Computed values

Within PBEsol, a (100)-oriented surface of SrNi<sub>2</sub>Ge<sub>2</sub> in I4/mmm (6.3 Å film) is found to have a N(E) within ~0.2 eV of E<sub>F</sub> of 0.500 states/eV per atom. A (110)-oriented surface of tetrataenite (NiFe) (5.2 Å film) was studied in RPBE, where its N(E) within ~0.2 eV of E<sub>F</sub> equals 1.010 states/eV per atom, its DOS spin polarization near E<sub>F</sub> equals -59.69 % and its max. atomic spin moment m<sub>s</sub> equals 2.945 Bohr magnetons. A (111)-oriented surface of Co<sub>3</sub>Mn in Pm-3m (5.9 Å film) was studied in PBEsol (remark: doubtful), where its N(E) within ~0.2 eV of E<sub>F</sub> equals 1.738 states/eV per atom. The (001) surface of rock-salt InN in Fm-3m (14.0 Å film) was studied in LDA, where its N(E) within ~0.2 eV of E<sub>F</sub> equals 0.079 states/eV per atom. A (100)-oriented surface of orthorhombic nickel monosilicide in Pnma (7.7 Å film) was studied in revPBE, where its N(E) within ~0.2 eV of E<sub>F</sub> equals 0.556 states/eV per atom. Within PBE+D3(BJ), ordered Zr<sub>0.5</sub>Ti<sub>0.5</sub>Se<sub>1.5</sub>Te<sub>0.5</sub> in Pm is found to have a N(E) within ~0.2 eV of E<sub>F</sub> of 0.293 states/eV per atom. The (111) surface of δ-TiH2 in Fm-3m (17.9 Å film) was studied in LDA, where its N(E) within ~0.2 eV of E<sub>F</sub> equals 0.691 states/eV per atom. A (110)-oriented surface of beta-elemental tin in I4<sub>1</sub>/amd (8.4 Å film) was studied in PBEsol (remark: doubtful), where its N(E) within ~0.2 eV of E<sub>F</sub> equals 0.630 states/eV per atom. Within LDA, a (100) film of CaCO (about 9 Å thick, with Ge for the outermost C) is found to have a N(E) within ~0.2 eV of E<sub>F</sub> of 0.477 states/eV per atom. The (001) surface of VPtNi in C2/c (4.3 Å film) was studied in AM05, where its N(E) within ~0.2 eV of E<sub>F</sub> equals 0.906 states/eV per atom. Within PW91, a (101)-oriented surface of LaRu<sub>2</sub>P<sub>2</sub> in I4/mmm (3.8 Å film) is found to have a N(E) within ~0.2 eV of E<sub>F</sub> of 1.028 states/eV per atom. Within PBE, a (100)-oriented surface of NbPSe in Immm (3.4 Å film) is found to have a N(E) within ~0.2 eV of E<sub>F</sub> of 0.829 states/eV per atom.